Relaxed structures from a DFT study of the gas-phase oxidative addition CuCp + HCl → CuHCpCl

They can include metastable forms and fragments. Learned potentials proposed many of the starting structures.

A free molecule (5 C, 1 Cl, 1 Cu and 6 H atoms, triplet), relaxed in ωB97X-D3(BJ):
13
pbc="F F F"
Cu 0.206 1.76 0.355
C 1.117 -0.312 0.26
H 2.149 -0.204 0.593
C 0.7 -0.721 -1.077
H 1.364 -0.798 -1.939
C -0.692 -0.963 -1.066
H -1.294 -1.248 -1.928
C -1.162 -0.732 0.219
H -2.194 -0.79 0.565
C -0.02 -0.332 1.068
H -0.058 -0.211 2.151
Cl -1.662 2.496 1.093
H 1.547 2.057 -0.296

The reactants' complex (5 C, 1 Cl, 1 Cu and 6 H atoms, singlet), relaxed in ωB97X-D3(BJ):
13
pbc="F F F"
Cu -0.742 0.776 0.017
C 1.324 0.126 0.468
H 2.134 0.785 0.78
C 1.009 -0.239 -0.877
H 1.542 0.087 -1.77
C -0.087 -1.153 -0.841
H -0.542 -1.641 -1.703
C -0.455 -1.346 0.524
H -1.239 -2.011 0.888
C 0.418 -0.556 1.333
H 0.417 -0.514 2.423
Cl -2.158 2.507 -0.141
H -1.62 3.178 -1.098
